DFT results

clean Co(0001), O atom (bonded to 3 Co of the surface) of adsorbed atomic O, coverage 1.19 per nm²
functional: r2SCAN+rVV10
bond length O-Co (to the surface): 1.85 Å
height above the adsorbate-free surface's top heavy atom: 1.2 Å